Q: What does phonons alone in PBEsol, with the spins held in order, at 300 K give for D019 SnFe3 (space group P63/mmc)?
A: The electronic mean free path ℓ (300 K, phonon scattering only) is 7.6 nm and the phonon-limited electrical resistivity at 300 K is 21.10 micro-ohm cm.

Task: estimate the phonons alone in PBEsol, with the spins held in order, at 300 K result for Heusler MnRh2Ge (space group Fm-3m).
Answer: electronic mean free path ℓ (300 K, phonon scattering only) 7.9 nm and phonon-limited electrical resistivity at 300 K 23.58 micro-ohm cm